Simulation summary

Ta5Pd2 (I4/mmm) was studied in r²SCAN, where its L* (CIELAB colour) equals 77, its a* value equals -3, its CIELAB b* (+ yellow, − blue) equals 0.00 and its chroma (C*ab) equals 3.
Within r²SCAN, ZrV (P4/nmm) is found to have a L* (CIELAB colour) of 78, an a* value of 2, a CIELAB b* (+ yellow, − blue) of 0.00 and a chroma (C*ab) of 2.